Calculations on the etch step (*O)2SiF2 + CF3(g) → (*O)SiF2(CF3) + *O• (CF3• breaking the Si-O back bond, from the Si side; once the site has reacted with 1 HF) on α-cristobalite SiO2(101) surface with a coverage of 4.9 F/nm² (1.63 nm² cell) with transition-state theory on r²SCAN+rVV10 (remark: this method missed its lab check on barriers; a lower path may exist; semilocal DFT tends to lower or remove radicals' barriers) yield a common logarithm of the rate in s⁻¹ per empty site for crossing the barrier from the gas at 1 Torr and 25 °C of -39.6, a common logarithm of the rate in s⁻¹ per empty site for crossing the barrier from the gas at 1 Torr and 250 °C of -21.8, a common logarithm of the rate in s⁻¹ per empty site for crossing the barrier from the gas at 1 Torr and 600 °C of -12.1, a log10 k (k in s⁻¹, reaction from the adsorbed state, 25 °C) of -32.1 and a log10 k (k in s⁻¹, reaction from the adsorbed state, 250 °C) of -13.3.

With r²SCAN, we obtain for Os migration by the vacancy mechanism in RhSi (space group Pnma) (on Rh's site, paired with a vacancy of Rh, axes b < a < c) (remark: not checked against measurements) a solute–vacancy binding energy (positive = attractive) of 0.23 eV.